Simulation summary

Q: What does LDA give for Cs2SrZn2S4 (C2/m) (remark: doubtful: it includes the strain energy of another functional's geometry)?
A: The formation energy is -1.4 eV per atom.

Task: estimate the PET-OMat-S (machine-learned potential) result for Ga4Y3N7 (R3m).
Answer: average volume per atom 12 Å^3/atom

Q: What does GFN1-xTB (tight binding) give for TiMo2SnS8 (P2/m) (at 4 GPa)?
A: The calculated band-gap energy is 0.0 eV.

Q: What does r2SCAN give for SrPd4O8 (R-3m) (biaxially strained by -1.5% in the (0001) plane) (remark: doubtful: the average over energy may be far from the value at the Fermi level itself, and can even change the other way)?
A: The D(E) averaged from about 0.4 eV below to about 0.4 eV above EF is 0.813 states/eV per atom.